## CdCON2H4Cl2 in P-1, point defect Si_{N}, lattice site 2i, frac. coords [0.23, 0.84, 0.42]
r²SCAN+rVV10 with HSE06 band edges results
zero-phonon line for hole capture in charge state -1: 2.91 eV
relaxation energy E_rel (hole capture, initial charge -1): 1.62 eV
luminescence peak if a centre of charge -1 captures a hole radiatively: 1.29 eV
300 K emission peak width (FWHM) for capture of a VBM hole by the -1 charge state: 0.75 eV

## orthorhombic SiAs2 in Pbam, interstitial H
DFT-HSE06 results
(+1/−1) CTL above the VBM: 0.85 eV
(+1/−1) CTL below the CBM: 0.65 eV

## alpha-quartz SiO2 in P3221, N on O's site next to interstitial H
DFT-r2SCAN results
remark: N_O–H_i(-2) is lower with its parts further apart
metastable (−1/−2) CTL above the VBM: 5.45 eV

## 2H-WS2 in P63/mmc, H_{i}–Mo_{W} pair
DFT-r2SCAN results
(+1/0) CTL above the VBM: 0.62 eV
(0/−1) CTL above the VBM: 0.86 eV

## NiAlCr4S8 in F-43m, (310) surface, ending in NiCrS2 (out of NiAlCr2S4) over half a plane of Cr2S4, AlCrS2 (out of NiAlCr2S4) and Cr2S4, from the bulk band edges
DFT-HSE06 results
electron affinity χ: 4.0 eV

## hexagonal La2O3 in P-3m1, v_{O}–Hf_{La} pair
DFT-HSE06 results
pairing energy ((Hf_{La}–v_{O})^{+3} from Hf_{La}^{+1} + v_{O}^{+2}, positive = bound): 0.61 eV
pairing energy ((Hf_{La}–v_{O})^{+2} from Hf_{La}^{+1} + v_{O}^{+1}, positive = bound): 0.21 eV
pairing energy ((Hf_{La}–v_{O})^{+1} from Hf_{La}^{+1} + v_{O}^{0}, positive = bound): 0.16 eV

## In6S7 (10-2) surface in P21/m, outermost layer In, subsurface 2 S
DFT-r2SCAN results
directionally averaged tensile surface stress: 0.4 N/m

## Bi2Te3-type In2Te3 (10-14) surface in R-3m, outermost layer In, subsurface Te
r²SCAN+rVV10 results
perpendicular relaxation of the outermost indium atoms away from the slab's central plane: -0.94 Å

## InAlSb2 in P-4m2, point defect Sb_{In}, defect formation energy minimized over growth conditions
r²SCAN+rVV10 with HSE06 band edges results
remark: further charges may be stable
formation energy ΔE_f with the Fermi level at the center of the bandgap: 1.42 eV

## Hf4BN3 in Pm-3m, (210) surface, ending in half a plane of Hf2N2 over Hf2BN
DFT-r2SCAN results
workfunction: 2.7 eV

## ZnxMn1−xV2O4 (x = 0.25) in I41/a, random mixed crystal
r²SCAN+U results
enthalpy of formation: -2.4 eV/atom

## LiPrO2 in P21/c, point defect Pr_{Li}
DFT-HSE06 results
remark: 4f levels left out
(+2/+1) CTL above the VBM: 4.04 eV
(+2/+1) CTL below the CBM: 0.91 eV
(+1/0) CTL above the VBM: 4.31 eV
(+1/0) CTL below the CBM: 0.65 eV
(0/−1) CTL above the VBM: 4.55 eV
(0/−1) CTL below the CBM: 0.41 eV